DFT results

zinc-blende InP (F-43m), Mg on In's site next to a vacancy of P, charge +1, spin 1/2, about C3v symmetry, nucleus: In with 3 P at 2.52 Å, with the most spin, mean of 3 alike by PBEsol on HSE06 geometries (remark: this charge is never the stable one; the isotropic part lacks core polarization) -> indium-115 isotropic HFC constant 192 MHz, b(¹¹⁵In) (A∥ = a + 2b) 48.6 MHz